Computed values

Q: What does DFT-r2SCAN give for a film with its surfaces parallel to the (100) planes of Al2GaV5 (film thickness ca. 9 Å, Miller indices {110} in the underlying tetragonal lattice, Mg substitution at the outermost Al positions)?
A: The average DOS within approximately ±0.2 eV of the Fermi level is 0.835 states/eV per atom.

Q: What does DFT-PBEsol give for the (001) surface of WCr2 [I4/mmm] (17.6 Å film)?
A: The average DOS within approximately ±0.2 eV of the Fermi level is 0.783 states/eV per atom, the spin polarization near the Fermi level is 6.39 % and the maximum site-projected spin moment is 2.080 μ_B.

Task: estimate the DFT-HSE06 result for the (101) surface of Ti5GeSb2 [I4/mcm] (6.9 Å film).
Answer: average DOS within approximately ±0.2 eV of the Fermi level 0.613 states/eV per atom

Task: estimate the DFT-HSE06 result for AlZnHf4N2 [P-6m2].
Answer: average DOS within approximately ±0.2 eV of the Fermi level 0.232 states/eV per atom

Task: estimate the DFT-r2SCAN result for the (100) surface of CeNi2P2 [I4/mmm] (7.8 Å film).
Answer: average DOS within approximately ±0.2 eV of the Fermi level 0.712 states/eV per atom, spin polarization near the Fermi level 15.80 % and maximum site-projected spin moment 0.960 μ_B

Task: estimate the DFT-PBEsol result for the (010) surface of CoAu5In4 [Cm] (4.4 Å film).
Answer: average DOS within approximately ±0.2 eV of the Fermi level 0.565 states/eV per atom

Task: estimate the DFT-HSE06 result for La4SrTe5 [I4/mmm].
Answer: average DOS within approximately ±0.2 eV of the Fermi level 0.486 states/eV per atom

Q: What does DFT-PBEsol give for the (001) surface of Ca6Pt5Au [Immm] (22.0 Å film)?
A: The average DOS within approximately ±0.2 eV of the Fermi level is 0.213 states/eV per atom.

Q: What does DFT-PBEsol give for AlGaBa(11-20) surface [P-6m2] (d_slab = 4.4 Å) (remark: doubtful)?
A: The average DOS within approximately ±0.2 eV of the Fermi level is 0.545 states/eV per atom.

Q: What does HISS give for Mo4Nb(1 0 1) surface [I4/m] (d_slab = 8.6 Å)?
A: The average DOS within approximately ±0.2 eV of the Fermi level is 0.537 states/eV per atom.

Task: estimate the DFT-r2SCAN result for Zr5FeZn4 [P4/mmm].
Answer: average DOS within approximately ±0.2 eV of the Fermi level 0.407 states/eV per atom, spin polarization near the Fermi level 10.21 % and maximum site-projected spin moment 1.805 μ_B

Task: estimate the DFT (LDA) result for Ni2MoSi2(1 0 0) surface [P4/mbm] (d_slab = 10.1 Å).
Answer: average DOS within approximately ±0.2 eV of the Fermi level 0.636 states/eV per atom

Task: estimate the DFT-PBEsol result for ZnAgNiLa2 [P2_1/m].
Answer: average DOS within approximately ±0.2 eV of the Fermi level 0.817 states/eV per atom

Q: What does DFT-HSE06 give for BiMnCa2O6(0 1 0) surface [C2/m] (d_slab = 8.3 Å) (remark: not the ground state)?
A: The average DOS within approximately ±0.2 eV of the Fermi level is 0.089 states/eV per atom, the spin polarization near the Fermi level is 100 % and the maximum site-projected spin moment is 2.894 μ_B.

Q: What does DFT-PBEsol give for RbCsO2Cl [Cm]?
A: The average DOS within approximately ±0.2 eV of the Fermi level is 1.819 states/eV per atom.

Q: What does DFT-r2SCAN give for Zn3Ir2Ti3(10-10) surface [P-62m] (d_slab = 12.0 Å)?
A: The average DOS within approximately ±0.2 eV of the Fermi level is 0.726 states/eV per atom.